First-principles data

r2SCAN+rVV10 run on TiSiTe₃ (No. 148) finished: EFG tensor eigenvalue V_zz for Ti = -3.99 ×10²¹ V/m², asymmetry parameter of the electric field gradient at Ti = 0.21, magnitude of e²qQ/h at the Ti site = 23.8 MHz, highest pure quadrupole resonance frequency of titanium = 5.09 MHz, EFG tensor eigenvalue V_zz for Si = -3.54 ×10²¹ V/m², asymmetry parameter of the electric field gradient at Si = 0.06
r2SCAN+rVV10 run on α-ZrNCl (Pmmn) finished: C44 = 12.7 GPa, C55 = 16.6 GPa, C66 = 87.2 GPa
r2SCAN+rVV10 run on Ca₃BiSb (No. 59) finished: m_e* (DOS) = 2.3 m_e, N_C (300 K) = 8.6e+19 cm^-3, ΔE to next CB = 0.00 eV, hole effective mass m_p* = 0.34 m_e, hole DOS mass m_dh = 0.49 m_e, effective density of states for holes at T = 300 K = 8.5e+18 cm^-3
r²SCAN run on SrPt₂CuSi₂ (No. 164) finished: plasma frequency = 5.99 eV, RMS Fermi velocity = 9.02 ×10⁵ m/s, ρ_0λ product = 13.7 ×10⁻¹⁶ Ω m², lowest free-carrier plasma energy = 1.14 eV, plasma frequency along the direction where it is highest = 7.29 eV, electrical resistivity times electron mean free path (ρ·λ) for transport along the best axis = 9.39 ×10⁻¹⁶ Ω m²
r²SCAN run on Cu10Mn2Sb4S13 (I-42m) finished: average volume per atom = 19 Å3/atom
r²SCAN run on Y₄RuRh (No. 141) finished: mean Y Bader volume = 19.0 Å3, mean Ru Bader volume = 39.8 Å3, mean Rh Bader volume = 39.1 Å3
r2SCAN shifted to the HSE06 gap run on MnCN₂ (manganese carbodiimide) (No. 166) finished: ordinary index n_o at 589 nm (E ⊥ c) = 1.89, c-axis refractive index at 589 nm = 2.78
r2SCAN+rVV10 run on C₁₆H₂₃N₃O₆ (No. 1) finished: modulus of rigidity (G) = 5.5 GPa, modulus of elasticity = 14.7 GPa, Poisson's ratio = 0.32, density = 1.46 g/cc, inverse volume compressibility = 13.2 GPa, Ranganathan–Ostoja-Starzewski anisotropy index = 1.7
r²SCAN run on ZrVO4F (C2/m) finished: m_e* (DOS) = 1.9 m_e, N_C (300 K) = 6.5e+19 cm^-3, ΔE to next CB = 0.26 eV, hole effective mass m_p* = 7.5 m_e, hole DOS mass m_dh = 12 m_e, effective density of states for holes at T = 300 K = 1.1e+21 cm^-3
r²SCAN run on Nb₂VB₆ (No. 191) (remark: metallic, and in good metals electrons carry most of the heat) finished: κ_e at 300 K (Wiedemann–Franz, PBEsol) = 71 W/(m·K), ratio of bulk to shear moduli (K/G) = 1.32, P-wave velocity V_P = 9.66 km/s, S-wave velocity V_S = 5.93 km/s, mean acoustic wave velocity = 6.55 km/s, Debye temperature = 946 K, theoretical minimum κ_L = 2.8 W/(m·K)
r²SCAN run on Cu₂Si (No. 12) finished: ρλ product along the least favorable axis = 14.0 ×10⁻¹⁶ Ω m²
r²SCAN run on LaMg₂Al₁₀ (No. 69) finished: mean La Bader volume = 23.6 Å3, mean Mg Bader volume = 6.2 Å3, mean Al Bader volume = 20.7 Å3